Calculated properties

Crystal, Symmetry, Case, Method, Remark, Result
GaN (P63mc) with As on 1.39% of the N sites (6.1×10²⁰ cm⁻³), -, "periodic array of neutral dopants, at the undoped r2SCAN lattice, no spin-orbit coupling", LAK on r2SCAN geometries, not checked against measurements, "calculated mean in-gap impurity-band position ⟨E_IB⟩ − E_VBM 0.12 eV; calculated bottom of the impurity band in the band gap, measured from the valence band maximum 0.03 eV; calculated in-gap impurity band maximum above the valence band edge 0.23 eV; electron occupancy of the impurity band in the bandgap 100 %; weight of the in-gap impurity states on the As site 20 %; projection of the in-gap impurity band onto the atoms adjacent to As 14 %"
single-silanol-terminated (101) surface of α-cristobalite SiO₂ with a hydroxyl density of 4.9 nm⁻², -, "etch step (*O)ZrF3 + HCl(g) → *OH + ZrClF3(g) (HCl breaking the last Zr-O back bond; once the site has reacted with 2 HF; Zr in place of the reacting Si atom; the site also has a dative bond to *OH), computational cell spanning 1.63 nm² in the surface plane", r2SCAN+rVV10, -, "ΔE_ZPE, adsorbed reactant to TS 0.06 eV; vibrational zero-point correction to the saddle-point energy relative to the infinitely separated reactants 0.13 eV; ZPE correction to the reactant adsorption energy 0.07 eV; ZPVE term in ΔE_r (sep. reactants → sep. products) 0.09 eV"
silicon nitride wet-etch step in which aqueous HF with H₃PO₄ breaks the Si-N bond of the model cluster SiH(OH)₂-NHSiH₃, -, "3 additional explicit water molecules, 1 M preassociated etchant, associative pathway", ωB97M-V/SMD//B3LYP-D4, this method missed its lab check; ωB97M-V's Si-N barriers are far below those from measured etch rates, "contribution of the gas-phase electronic energy to Δ‡G at T = 25 °C -83.4 kJ/mol; continuum solvation component of the Gibbs free energy barrier at 25 °C 49.3 kJ/mol; contribution of the zero-point energy change to the free energy of activation at 25 °C 14.4 kJ/mol; ΔH‡_thermal (25 °C, excl. ZPE) -4.2 kJ/mol; −TΔ‡S (25 °C) 63.2 kJ/mol"
gas-phase reaction Ru(C2H5)Cp(CO)2 + Si(OH)3(Si(OH)3) → Ru(Si(OH)3)(C2H5)(CO)2 + Si(OH)3(cyclo[CHCHCHCHCH]), -, "second reactant: a molecular model of an oxygen vacancy, which is an Si-Si bond; surface modeled: silica", r2SCAN-D4//ωB97X-D3(BJ) (ωB97X-V for some structures), not checked against measurements, enthalpy of reaction at 298 K 66.2 kJ/mol
AsGa, -, "O_As-Te_As complex, charge +1, spin 1/2, about C1 symmetry, nucleus: As with 4 Ga at 2.42 to 2.46 Å, 2.46 Å from the atom with the most spin", hybrid DFT (HSE06), this charge is never the stable one; the isotropic part lacks core polarization; in a test radical the isotropic part was over 25% off the all-electron value, isotropic hyperfine coupling to arsenic-75 79.0 MHz; ⁷⁵As anisotropic hyperfine constant b (A∥ = a + 2b) 16.0 MHz
RP Ba₅Zr₄O₁₃, -, vanishing stress tensor, DFT (PBEsol), not checked against measurements, reaction energy from 4 perovskite BaZrO₃ and 1 rock-salt BaO -207.2 meV per formula unit
zinc blende SZn, -, "Al_Zn-Na_Zn complex, energetically preferred configuration in each charge state", hybrid DFT (HSE06), not checked against measurements, minimum principal component of the elastic dipole tensor for q = 0 (positive = expansive) 5.1 eV; intermediate eigenvalue of the elastic dipole tensor in charge state 0 (positive for lattice expansion) 5.3 eV; maximum eigenvalue of the elastic dipole tensor P_ij for q = 0 (positive = expansive) 6.4 eV
AlNi₃, Pm3̄m, "site-exchange disorder, chemical long-range order 0.74 (1 ordered, 0 random), started with aligned moments, no lattice vibrations, averaged over all directions, both spin channels combined as parallel resistors", LDA + Kubo-Greenwood on PBEsol geometries, "not checked against measurements; spin mixing could raise it; spin-orbit coupling, which is left out, would probably raise it; functionals differ widely on it; any ferromagnetism of this host is weak, and may not be real", residual resistivity ρ_0 76.2 μΩ·cm
MoCl₅_ad on the Si termination of tetragonal MoSi₂(112) already bearing Cl adatoms at an areal density of 4.8 nm⁻², -, 1.24 nm² of surface per periodic cell, rev-vdW-DF2, "this method missed its lab check on clean surfaces; the surface itself rearranges; the layer rearranges into a higher form than its reference, and a lower one may exist; it may split as it lands; an adsorbed state may be short-lived", "E_ads − E_ads(clean surface), positive if weaker 2.18 eV"
single manganese adatom on tungsten (110) subjected to 1.5% in-plane biaxial compression, -, -, r2SCAN+rVV10, not checked against measurements, "E_d (hopping, easiest direction) 0.340 eV"
non-crystalline In–Ga–Zn oxide with [In]:[Ga]:[Zn] = 2:1:1, -, "Ga atom (bonded to 4 O at 1.81 to 1.91 Å), quenched structure 8, no defects", LAK on r2SCAN geometries, such values missed their lab check; a learned potential made the glass, C_Q(⁷¹Ga) -17.7 MHz
diffusion of the interstitial O along the Σ5 (210)[001] symmetric tilt grain boundary in L12 Al3Sc, -, -, DFT (r2SCAN), not checked against measurements, energy of the defect at the boundary minus that of the same defect in bulk Al₃Sc -0.73 eV
HfZrO4, Pc, "F on O's site next to Ti on Hf's site, polar orthorhombic phase, Hf and Zr in alternate (001) planes, charge 0, spin 1/2, on the O site with 2 Hf and 1 Zr at a mean 2.11 Å, about C1 symmetry, nucleus: Ti with 6 O at 2.02 to 2.43 Å and 1 F at 2.15 Å, part of the defect and with the most spin", hybrid DFT (HSE06), "transition-metal guests' couplings missed their lab check; much of the isotropic part may be the PAW potential's error; the orbital term is left out, and may be large", ⁴⁷Ti principal hyperfine coupling constant (smallest in magnitude) 24.7 MHz; intermediate-magnitude principal value of the ⁴⁷Ti hyperfine tensor 32.9 MHz; ⁴⁷Ti principal hyperfine coupling constant (largest in magnitude) 82.6 MHz; core-polarization contribution to the ⁴⁷Ti isotropic hyperfine coupling 62.2 MHz
fragmentation of adsorbed Si₃H₈ into adsorbed SiH₃SiH₂SiH₂ and one hydrogen adatom on the Si-terminated (111) face of C54 TiSi₂ precovered with iodine at an areal density of 5.9 atoms/nm², -, 1.36 nm² of surface per periodic cell, harmonic transition-state theory on r2SCAN+rVV10//rev-vdW-DF2, "the same calculation in rev-vdW-DF2 missed its lab check on clean surfaces' barriers; the layer has a lower arrangement that the search missed; the layer rearranges into a higher form than its reference, and a lower one may exist; any barrier to entering the layer is left out", "base-10 logarithm of the reaction probability per incident gas molecule at 300 °C, if not blocked by the layer -7.1"
adsorbate-free β-phase Ga₂O₃(010), -, "ordered monolayer of the alcohol C18H38O (R-OH → RO* + H*, R = octadecyl, H* on a surface anion), molecules packed at 1.46 per nm², 1 to a cell", rev-vdW-DF2, this kind of calculation missed its lab check; such tilts were far too large; includes a rearrangement of the surface, chain tilt angle from the surface normal 75 °
clean GaAs(001)-β2(2×4), -, "neutral Mg atom on Ga's site, cell cross-section 2.55 nm² parallel to the surface", HSE06-D3(BJ)//r2SCAN+rVV10, r2SCAN+rVV10 missed its lab check; a carrier lies partly on the slab's underside; its electronic state is in doubt; may include the trapping of the dopant's carrier, "ΔE_seg(6→2, 4-fold site), negative = favourable 0.02 eV; segregation energy from layer 6 to a threefold site in layer 2, negative if favored -0.47 eV; E(layer 4) − E(layer 6) -0.50 eV"
polar Pca2₁ phase of HfO₂ with 12.5 cat.% Ho and compensating vacancies on 3.12% of O sites, -, "zero stress, single Hf₂₈Ho₄O₆₂ SQS, homogeneous polarization switching via the tetragonal phase", r2SCAN+rVV10, this method missed its lab check; real films switch at far lower fields, "E_c,int from the path's maximum slope, forward direction 9.8 MV/cm; intrinsic coercive field from max. dE/dP along the path, backward switching 2.9 MV/cm"
AlN, -, "Y_Al-Zr_Al complex, energetically preferred configuration in each charge state", DD-r2SCAN, not checked against measurements, "ΔV_rel (q = -1, E_F = E_V) 23.1 Å^3; relaxation volume in charge state -1 with the Fermi level at the conduction band minimum 16.1 Å^3; change in formation energy per unit tensile biaxial strain in the (001) plane for charge state -1 with the Fermi level at the valence band maximum -784 meV/%; strain sensitivity of the defect formation energy under [100] uniaxial tensile stress, signed minimum over orientations (q = -1, Fermi level at VBM) -290 meV/%; strain coefficient of the formation energy (tension positive) for uniaxial loading along [100] with free lateral relaxation, most positive over orientations, charge -1, Fermi level at E_V -274 meV/%"
MgSe₄Zn₃, P4̄3m, "point defect Asᵢ, ordered alloy", r2SCAN with HSE06 band edges, a lower state may be missing; a charge may not be stable, ZPL position for hole capture by a center of charge 0 1.67 eV; relaxation energy for hole capture in charge state 0 1.20 eV
gaseous ZnF(acac), -, name: (acetylacetonato)fluorozinc, G0W0@ωB97X-D3(BJ)//ωB97X-D3(BJ), -, "binding energy of occupied level 1 counted down from the HOMO, degenerate levels counted once 9.4 eV"
monoclinic HfO₂, -, "Nb_Hf-Fᵢ complex, charge -2, spin 1, about C1 symmetry, nucleus: Nb with 7 O at 2.07 to 2.33 Å, part of the defect and with the most spin", PBEsol on HSE06 geometries, "transition-metal guests' couplings missed their lab check; much of the isotropic part may be the PAW potential's error; the PAW potential put a test molecule's isotropic part far off; the orbital term is left out, and may be large", isotropic HFCC of niobium-93 -119 MHz
pristine (010) facet of Pnma NiSi (smallest lattice constant b), -, "Zr atom (bonded to 4 N, and to Ni and Si of the surface) of intact adsorbed Zr(NMe2)4, adsorbed at an areal density of 0.44/nm²", r2SCAN on r2SCAN+rVV10 geometries, "the thin slab distorts; the surface is metastable, as it has a lower form; partly dissociated, with a bond stretched by over 18%", "Bader charge on Zr in the ground state 2.23 e; net Bader charge of the core-ionized zirconium atom, core-hole charge included 1.90 e; core-hole-induced increase in the adsorbate's Bader electron count (overestimates CT) 1.04"
rutile O₂Sn, -, "point defect Ni_Sn, charge -1, spin 3/2, about D2h symmetry", DD-PBE0 on HSE06 geometries, the ground state is unsure, sum of Ni atomic spin populations 2.20 electrons; sum of O atomic spin populations 0.79 electrons; sum of Sn atomic spin populations 0.01 electrons
gas-phase ion-pair formation e⁻ + Si(NH2)(NMe2) → Si(NH2)⁻ + NMe2⁺ (rearranged) + e⁻, -, -, CCSD(T)//ωB97X-D3(BJ), not checked against measurements; a ground state's spin is unsure, thermochemical reaction threshold ΔE(0 K) 9.49 eV
reaction Pt(CH3)2(cod)* + O* → Pt(CH3)2* + cyclo[CH(O)CH2CH2CHCHCH2CH2CH]* on Pt(111), -, "cod: 1,5-cyclooctadiene", rev-vdW-DF2, "this method missed its lab check; only an estimate, as no saddle converged", activation energy E_a (reference: reactants adsorbed separately) 1.55 eV
F-terminated α-Al₂O₃(0001) (10.2 F/nm²), -, "top Al atom (originally bonded to 3 F and 3 O) carrying 2 I (the surface has 2 F fewer), on a reconstructed surface, cell area 1.37 nm²", r2SCAN+rVV10, "a state may be metastable; the surface has many rebuilt forms, and lower ones may exist", outward displacement Δz of the aluminum atom 0.04 Å
"hydroxylated (0001) surface of wurtzite-type ZnO, bearing 5.6 bridging OH groups per square nanometre", -, "reaction O-H* + AlMe2(OiPr) → O-AlMe(OiPr)* + CH4 (first ligand exchange), cell cross-section 1.08 nm² parallel to the surface", RPBE//r2SCAN+rVV10, not checked against measurements; the polar slab has an unscreened field, "energy of adsorption before reaction, with negative values for bound states -1.20 eV; overall reaction energy, from separated reactants to separated products -2.14 eV; reaction energy for the lowest-energy site found, between separated reactants and separated products -2.53 eV; reaction energy excluding product desorption (separated reactants to adsorbed products) -1.98 eV; desorption energy of the gaseous product -0.15 eV"
CCHCHCHCC on Rh(100), -, -, RPBE//rev-vdW-DF2, the same calculation in rev-vdW-DF2 missed its lab check, formation energy relative to CH₄(g) and H₂(g) 7.57 eV
Ni, Fm-3m, "in tension along [211], other stresses relaxed", DFT (r2SCAN), past the first instability in PBEsol, true stress at 10% tensile strain 20.9 GPa; true stress at 12.5% tensile strain 23.5 GPa; true stress at 15% tensile strain 25.3 GPa; true stress at 17.5% tensile strain 26.6 GPa; true stress at 20% tensile strain 27.2 GPa; true stress at 22.5% tensile strain 27.2 GPa
bare (100) surface of TiC, -, "ordered monolayer of the thiol C12H26S (R-SH → RS* + ½ H2, R = dodecyl), molecules packed at 3.57 per nm², 1 to a cell", r2SCAN+rVV10 on rev-vdW-DF2 geometries, not checked against measurements, grafting energy per molecule from the vapour onto the ungrafted surface (favourable when negative) -1.91 eV; bare-substrate work function 4.56 eV
a-SiO₂/a-InGaZnO₄ stack (model 2), -, Ga atom (bonded to 5 O at 1.85 to 2.13 Å; 2.7 Å from the defect's centre; 4.3 Å into the amorphous InGaZnO4 from the interface) at an O vacancy with added F (charge +1; 1.9 Å into the amorphous InGaZnO4 from the interface) in a stack, HSE06 ΔSCF, atoms' shifts narrowly missed their lab check; one small model of the interface, Ga 2p chemical shift relative to the same atom in the absence of the defect 0.43 eV
non-crystalline In–Ga–Zn oxide with [In]:[Ga]:[Zn] = 1:1:4, -, "O vacancy (charge +1; the missing O was bonded to 4 Zn; nearest metals Zn at 1.8 Å, Zn at 2.1 Å, Zn at 3.1 Å, Zn at 3.2 Å and In at 3.4 Å)", LAK on r2SCAN geometries, not checked against measurements; a learned potential made the glass; it may ionize in a larger cell; this form is never the stable one in HSE06, "In, Ga and H hyperfine-induced ESR width (SD of the full spectrum about its centre) 9.8 mT; standard deviation of the complete electron paramagnetic resonance line shape from hyperfine coupling to all indium, gallium and hydrogen nuclei but the single largest contributor 3.8 mT; participation ratio (PR) of the spin density as a fraction of a roughly 160-atom cell 0.058"